DFT results

Task: estimate the hybrid DFT (HSE06) result for the tetragonal PbTe2(100) surface [I4/mcm, tetragonal] (d_slab = 13.8 Å).
Answer: ionization energy 5.01 eV

Q: What does DFT (LDA) give for a 2D sheet of monoclinic ScBi2SbTe6 [Pm, monoclinic] (2 layers thick) (remark: doubtful)?
A: The ionization energy is 5.55 eV.

Q: What does r2SCAN-L give for a 2D sheet of BiSbSeTe2 (remark: doubtful)?
A: The ionization energy is 5.27 eV.

Task: estimate the DFT-PBEsol result for the tetragonal Cd4AsSe2I(100) surface [I-42m, tetragonal] (d_slab = 15.6 Å).
Answer: ionization energy 5.02 eV

Task: estimate the HISS result for the orthorhombic HfTi2GeO8(001) surface [Immm, orthorhombic] (d_slab = 9.8 Å).
Answer: ionization energy 8.78 eV

Task: estimate the rVV10 result for a 2D sheet of rhombohedral RaGa2Br6 [R3, rhombohedral] (number of layers: 1).
Answer: ionization energy 6.88 eV

Q: What does DFT (r2SCAN) give for the orthorhombic La2OSe2(100) surface [Cmc2_1, orthorhombic] (d_slab = 6.2 Å)?
A: The ionization energy is 4.51 eV.

Task: estimate the HISS result for substitutional bromine on the iodine site in a sheet of AcFI2 (site fraction 1/18).
Answer: ionization energy 7.79 eV

Task: estimate the DFT (LDA) result for the (100) surface of BeCu2Br4 [I-42m] (11.2 Å film).
Answer: ionization energy 5.95 eV

Q: What does r2SCAN+rVV10 give for the monoclinic MgCd2ZnO4(010) surface [C2/m, monoclinic] (d_slab = 6.3 Å)?
A: The ionization energy is 5.08 eV.

Q: What does SCAN+rVV10 give for the trigonal RbKZn2P2(11-20) surface [P-3m1, trigonal] (d_slab = 10.1 Å)?
A: The ionization energy is 3.86 eV.

Task: estimate the MS1 result for the (110) surface plane of tetragonal CaSiN2 (calcium silicon nitride) [I-42d, tetragonal] (d_slab = 7.4 Å).
Answer: ionization energy 4.39 eV